DFT results

| formula | functional | common logarithm of the number of holes per cubic centimeter | common logarithm of the compensating charge per cubic centimetre | dopant chemical potential relative to saturation [eV] |
|---|---|---|---|---|
| 4H polytype of SiC containing 10^20.35 Al dopant atoms/cm³ after growth at 1600 °C with anion share 1 | r2SCAN | 20.35 | 16.23 | 0.263 |